Computed values

Mg3CdTe4 (P-43m), (110) surface by r²SCAN -> specific surface energy 0.36 J m-2
RbGeB3O7 (Pna21), (010) surface by r²SCAN -> specific surface energy 0.48 J m-2
(031)-oriented orthorhombic Er3Pt surface (Pnma) by r²SCAN -> specific surface energy 1.13 J m-2
(113)-oriented tetragonal Li2CoGa8 surface (P4/mmm), without spin polarization by r²SCAN -> specific surface energy 0.84 J m-2
(110)-oriented orthorhombic NbSi surface (Pnma) by r²SCAN -> specific surface energy 1.67 J m-2
(221)-oriented cubic CrAl3 surface (Pm-3m) by r²SCAN -> specific surface energy 1.35 J m-2
Hf3Co2In3 (P-62m), (11-21) surface, no spin by PBEsol -> specific surface energy 1.64 J m-2
(100)-oriented magnesium aluminate spinel surface (Fd-3m) by r²SCAN -> specific surface energy 1.41 J m-2; vs measured: MgAl2O4 (spinel, Fd-3m): mean surface energy = 1.8 J/m² (surface enthalpy, derived indirectly, oxide melt solution calorimetry)
(013)-oriented orthorhombic TiTa6W5 surface (Amm2) by r²SCAN -> specific surface energy 2.89 J m-2
(20-1)-oriented monoclinic Ba3Zn2Sb4 surface (C2/m) by r2SCAN+rVV10 -> specific surface energy 0.52 J m-2
(0001)-oriented hexagonal Zr5ZnSn3 surface (P63/mcm) by r²SCAN -> specific surface energy 1.64 J m-2
cubic magnesium polonide (MgPo) (F-43m), (100) facet by r²SCAN -> specific surface energy 0.39 J m-2
Li3CuS2 (Ibam), (112) surface by r2SCAN+rVV10 -> specific surface energy 0.63 J m-2
(061)-oriented orthorhombic MgZr8 surface (Cmcm) by r²SCAN -> specific surface energy 1.65 J m-2
Mg4CdSe5 (R3m), (11-20) surface by r²SCAN -> specific surface energy 0.50 J m-2
(101)-oriented orthorhombic ScPtAl surface (Pnma) by r²SCAN -> specific surface energy 1.55 J m-2